Calculated properties

baddeleyite (ZrO2), defect pair of a fluorine substitutional on oxygen and an aluminum substitutional on zirconium, charge +1, spin 1/2, on the O site with 3 Zr at a mean 2.09 Å, about C1 symmetry, nucleus: Zr with 7 O at 2.03 to 2.32 Å, 2.13 Å from the atom with the most spin by PBEsol on HSE06 geometries (remark: a lower, rearranged state exists; the isotropic part lacks core polarization) → axial ⁹¹Zr hyperfine coupling b (A∥ = a + 2b) 0.73 MHz
gaseous MoCl5(hmds), name: (bis(trimethylsilyl)amido)pentachloromolybdenum by r2SCAN-D4//ωB97X-D3(BJ) (remark: not checked against measurements) → vertical ionization energy 8.82 eV, vertical electron affinity 3.24 eV, adiabatic electron affinity 3.96 eV, anion vertical detachment energy 3.91 eV
In substituting for P near the interface between Al2O3 and In-terminated InP(001), 4.7 Å into the InP from interface 2, the lower cation-terminated (001) face of InP against Al2O3, at a site bonded to 4 In by HSE (remark: one site in one model; this method missed its lab check; includes rebonding) → mass-weighted displacement ΔQ between the charge states (+2/0) 20.3 amu^½ Å
F_i point defect near the interface of a-Al2O3 on a-InGaZn4O7, 5.3 Å into the amorphous Al2O3 from interface 1, bonded to 2 Al at charge +1, bonded to 1 Al at charge -1 by HISS (remark: one site in one model; shallow levels aren't counted; includes a wider rearrangement of the stack; its depth differs with its charge) → stable charge with the Fermi level at the VBM of amorphous InGaZn4O7 1 e, stable charge with the Fermi level at the CBM of amorphous InGaZn4O7 -1 e